{"formula": "HfO₂ (amorphous, 6.7 surface OH per nm²)", "case": "surface Hf atom (bonded to 6 O, and to O of the adsorbate; 3.1 Å below the adsorbate-free surface's top heavy atom) beside intact adsorbed SOCl2, surface coverage 0.84 nm⁻²", "xc": "r2SCAN on r2SCAN+rVV10 geometries", "remark": "one small patch, and a learned potential made the glass; at best metastable, as a reacted form is lower", "ground-state partial charge on Hf from Bader analysis [e]": 2.64, "final-state partial charge on Hf from Bader analysis, including the charge of the core hole [e]": 2.79}